{"compound": "HfMoSi", "space_group": "Pnma, No. 62", "system": "species: O2", "method": "r2SCAN", "exothermicity of the O2 uptake reaction [eV per molecule]": 10.14, "first-step gravimetric O2 capacity [%]": 5.9}
{"compound": "SrLa3Si4", "space_group": "Amm2, No. 38", "system": "species: O2", "method": "r2SCAN", "exothermicity of the O2 uptake reaction [eV per molecule]": 10.97, "first-step gravimetric O2 capacity [%]": 2.6}